Calculated properties

Formula, Space group, Case, Theory, Remark, Result
low-density a-InGaZnO₄ model with ρ = 5.53 g·cm⁻³, -, "Ga atom (bonded to 4 O; 3.44 Å from the defect) at interstitial H (charge -1; as a hydroxyl; nearest metals In at 2.5 Å, In at 2.7 Å, Ga at 2.9 Å, In at 3.0 Å and Ga at 3.0 Å)", HSE06 on r²SCAN geometries, "such values missed their lab check; a learned potential made the glass; it may ionize in a larger cell; metals trap two of the electrons, and in HSE06 such forms are almost never as stable as charge +1; the sign means little, as η is near 1", gallium-71 quadrupolar coupling C_Q -23.3 MHz
non-crystalline In-Ga oxide of metal composition In:Ga = 3:1, -, "O atom (bonded to 2 In and 1 Ga; to 3 In and 1 Ga without the defect; 2.42 Å from the defect) at an O vacancy holding one H (charge +1; as H on metal; the missing O was bonded to 4 In; nearest metals In at 2.1 Å, In at 2.2 Å, In at 2.3 Å, In at 3.0 Å and Ga at 3.3 Å)", LAK on r²SCAN geometries, such values missed their lab check; a learned potential made the glass, oxygen-17 quadrupolar coupling C_Q 3.91 MHz
Si₂N₂O on (001) silicon, -, "Si dangling bond (backed by three Si, a centre of the Pb family) near the interface, 0.8 Å into the Si from interface 1, total charge +1, reaction: Si-H + H on an anion → bare Si + H2", HSE06 hybrid DFT, one path at one site in one model; the H2 is bound to the site; this method missed its lab check, "energy of the initial state with respect to a lone neutral dangling bond, a free H₂ molecule and a hole at the Si VBM -0.04 eV; saddle-point energy measured from the separated neutral dangling bond, H₂ in vacuum and a hole at the valence band maximum of silicon 0.52 eV; final-state energy minus the summed energies of the lone neutral dangling bond, gas-phase H₂ and a hole at the Si valence band edge 0.12 eV"
zinc-blende InAs, F-43m, "C on As's site, charge -1, no free-carrier scattering, 1e20 defects/cm³", HSE06 (partly with r²SCAN force constants) + T-matrix and Boltzmann transport, the same calculation in r2SCAN missed its lab check on dopants that give free carriers, lattice thermal conductivity at 300 K with defect scattering from the mass difference only 24.3 W/m-K
monoclinic HfO₂(-111) hydroxylated to 2.3 bridged and 2.3 terminal OH groups/nm², -, "O atom (bonded to C, and to Hf of the surface) of intact adsorbed HCOOH, 0.76 nm⁻² coverage", HSE06 ΔSCF on r²SCAN+rVV10 geometries, "not checked against measurements; at best metastable, as a reacted form is lower", O 1s XPS chemical shift referenced to the O atom bonded to C in the free HCOOH molecule -1.02 eV
the second transition state in the aqueous cleavage of the Si-H bond of Si(GeH3)F2-H (a cluster model of SiGe) by HF, -, "3 further explicit waters, etchant at 1 mol/L, associative path; at this point: Si-H breaks and H transfer", B3LYP-D4/C-PCM, -, interatomic distance r(Si-H) for the bond to the departing group 1.754 Å; magnitude of the unstable-mode frequency 661 cm-1
beta-Si3N4, P63/m, "Si on N's site, on the N site with 3 Si neighbours at a mean 1.73 Å, net spin 1 μB at charge +2 and 0 μB at charge +1", r2SCAN meta-GGA, one charge would lose its carrier to a band; from an extrapolated curve; such values missed their lab check, "structural relaxation energy of the q = +2 state from the atomic positions of the q = +1 state 0.59 eV; Huang–Rhys factor on the q = +2 potential energy surface, starting from the q = +1 structure 8.6"
the gas-phase reaction Ru(cymene) + Si(OH)4 → RuH(OSi(OH)3)(cymene), -, "second reactant: a molecular model of a silanol, in a model with no Si-H; surface modeled: silica; cymene: p-cymene", ωB97X-D3(BJ), -, r(H···O) in the product (cleaved bond) 2.46 Å; residual H···O Mayer bond order in the product after cleavage of that bond 0.00; Ru-H distance in the product (new bond) 1.60 Å; Mayer bond index for the Ru-H bond formed in the product 0.93; Ru-O distance in the product (new bond) 1.97 Å; Mayer bond index for the Ru-O bond formed in the product 0.59
α-quartz SiO₂(0001) with a silanol number of 9.7 OH/nm² (all geminal), -, "etch step (*O)2SiF2 + HCl(g) + H2O(g) → (*O)SiClF2 + *OH + H2O(g) (HCl breaking the Si-O back bond, with H2O as the proton's relay), 1.44 nm² slab model", r²SCAN+rVV10, this method missed its lab check on barriers; a higher saddle may lie on the way; the saddle covers only a later part of the step; the saddle covers only part of the step, reverse activation energy relative to the adsorbed products 0.50 eV
gaseous Rh(CO)⁻, -, "singlet, anion of: carbonylrhodium", ωB97X-D3(BJ), -, "harmonic vibrational wavenumber (mode 1 of 4, in increasing order) 381 cm-1; harmonic vibrational wavenumber (mode 2 of 4, in increasing order) 382 cm-1; harmonic vibrational wavenumber (mode 3 of 4, in increasing order) 622 cm-1; harmonic vibrational wavenumber (mode 4 of 4, in increasing order) 1907 cm-1"
bare monoclinic-phase ZrO₂ (-111) substrate, -, "Hf atom (bonded to 4 Cl, and to 2 O of the surface) of intact adsorbed HfCl4, 0.75 nm⁻² coverage", HSE06 ΔSCF on r²SCAN+rVV10 geometries, "its lab check passed, but had no case like this; partly dissociated, with a bond stretched by over 18%; its calibration, in a metal, may not carry over; less sure for a transition metal in a compound", "Hf 4f7/2 core ionization energy (relative to the vacuum level of the surface with no adsorbate, calibrated using one experimental peak) 22.14 eV"
an intermediate of the gas-phase silylation IrCl(CO)3 + SiH4 → Ir(SiH3)(CO)3 + HCl, -, "singlet, whose only reacting bonds are the old Ir-Cl and the new Ir-Si", ωB97M-V//ωB97X-D3(BJ), not checked against measurements, ΔH(298 K) relative to separated reactants -60.3 kJ mol⁻¹
bare AlN(10-10), -, "surface Al atom (bonded to 3 N, and to C of the adsorbate; 0.1 Å below the adsorbate-free surface's top heavy atom) beside reacted SiMe3Cl (split into C3H9Si (on Al and N) and Cl (on Al)), coverage 1.08 per nm²", PBEsol ΔSCF on r²SCAN+rVV10 geometries, "its lab check passed, but had no case like this; other products may be lower", aluminum 2p3/2 core-electron binding energy shift (ΔCEBE) from the same level in the substrate 0.59 eV
perovskite BaSnO3, -, "(001) film at +1% biaxial strain, space group Fmmm, pseudocubic axes a ≤ b", DFT-LDA, not checked against measurements; its symmetry isn't settled, lattice parameter a 4.126 Å; b-axis length 4.126 Å; lattice parameter c 4.058 Å; unit-cell volume per formula unit (V/Z) 69.09 Å3; average bond angle at the anions bridging octahedra 175.2 degrees
"H₂S/fluorinated rutile-SnO₂(110) (F_t 4.7 nm⁻², F_br 4.7 nm⁻²)", -, "molecular adsorption, coverage 0.78 nm⁻²", r²SCAN+rVV10, -, "substrate deformation energy E_def,sub 0.04 eV; E(adsorbate in adsorbed geometry) − E(relaxed free adsorbate) 0.00 eV; interaction energy between the deformed adsorbate and the deformed surface -0.54 eV; nonlocal vdW term of the adsorption energy -0.15 eV; adsorption-induced change in zero-point energy 0.05 eV; highest adsorbate harmonic frequency 2661 cm-1"
electron ionization of gaseous PtBr(CO) with neutral loss of PtBr to leave CO⁺ and 2 free electrons, -, -, PBE0-D3(BJ)//ωB97X-D3(BJ), not checked against measurements, minimum energy thermochemically required for the reaction at 0 K 16.74 eV